According to r²SCAN, V_O^{×} in Cu3InO6 (R-3, #148) has a vacancy-induced change in total magnetic moment of 0.00 μ_B.

At the r²SCAN+U level, TlFe(BO3)2 (R-3, #148) shows an atomic volume of 10.2 Å^3/atom.